DFT results

We ran rev-vdW-DF2 on adsorbed CH3O on Mo(321) with preadsorbed I at 5.4 atoms/nm² (supercell area of 1.11 nm²) (remark: this method missed its lab check on clean surfaces) and found that its formation energy (against CH4(g), H2O(g) and H2(g)) is -0.07 eV and its change in adsorption energy from the clean surface (positive if weaker) is 0.76 eV.
We ran HISS on interstitial hydrogen near the interface between Si4O5N2 and Si(001) (position 0.0 Å into a-Si4O5N2 from interface 1, 1 Si nearest neighbours at charge +1, 1 Si nearest neighbours at charge -1, E_F at the top of the Si valence band, chemical potential set by H2 molecules) (remark: one site in one model; includes a wider rearrangement of the stack; not converged with the cell's size; not checked against measurements) and found that its formation energy (charge -1) is 1.04 eV.
When SiHCl2/CH2CHCH2-covered δ-Ni2Si(100) (b < a < c, Ni-terminated, 2.9 CH2CHCH2/nm²) (supercell area of 1.05 nm²) is calculated with RPBE//rev-vdW-DF2 (remark: the same calculation in rev-vdW-DF2 missed its lab check on clean surfaces), the formation energy (against HCl(g), SiH4(g) and H2(g)) is -1.24 eV and the change in adsorption energy from the clean surface (positive if weaker) is 1.08 eV.
When O interstitial near the amorphous La2O3/amorphous SiO2 interface (4.8 Å into the amorphous SiO2 from interface 2, bonded to 1 O + 1 Si at charge 0, bonded to 2 Si at charge -2, Fermi level at the VBM of amorphous La2O3, against O2 molecules) is calculated with HISS (remark: one site in one model; includes a wider rearrangement of the stack; the defect moves or rebonds away from this site; not converged with the cell's size; its depth differs with its charge; not checked against measurements), the formation energy (charge -2) is 3.55 eV.